Simulation summary

With PBEsol + Boltzmann transport with a constant mean free path, we obtain for pyrite-type RhSe2 (Pa-3) (r2SCAN structure) (remark: not checked against measurements) an orbital magnetoresistance with the field perpendicular to the current (three-axis average, field × mean free path = 100 T nm) of 2.0 %, an orbital magnetoresistance with the field perpendicular to the current (three-axis average, field × mean free path = 1000 T nm) of 36 %, a longitudinal orbital MR ratio [ρ(B) − ρ(0)]/ρ(0) at Bℓ = 100 T nm, three-axis mean of 1.0 % and a longitudinal orbital MR ratio [ρ(B) − ρ(0)]/ρ(0) at Bℓ = 1000 T nm, three-axis mean of 20 %.
Calculations on ZrNbP (Pnma) (r2SCAN structure, axes b < a < c) with PBEsol + Boltzmann transport with a constant mean free path (remark: not checked against measurements) yield an orbital magnetoresistance with the field perpendicular to the current (three-axis average, field × mean free path = 100 T nm) of 3.3 %, an orbital magnetoresistance with the field perpendicular to the current (three-axis average, field × mean free path = 1000 T nm) of 83 %, a longitudinal orbital MR ratio [ρ(B) − ρ(0)]/ρ(0) at Bℓ = 100 T nm, three-axis mean of 1.4 % and a longitudinal orbital MR ratio [ρ(B) − ρ(0)]/ρ(0) at Bℓ = 1000 T nm, three-axis mean of 24 %.